Computed values

Q: What does hybrid DFT (HSE06) give for a substitutional indium dopant (InSi) in diamond cubic silicon [Fd3̄m] (charge 0, spin 1/2, about Cs symmetry, nucleus: Si with 4 Si at 2.34 to 2.36 Å, 6.16 Å from the atom with the most spin) (remark: the cell is far too small for this state; the isotropic part lacks core polarization)?
A: The ²⁹Si isotropic hf coupling (A_xx + A_yy + A_zz)/3 is -1.81 MHz and the axial spin-dipolar term b of the ²⁹Si A-tensor (A∥ = a_iso + 2b) is -3.06 MHz.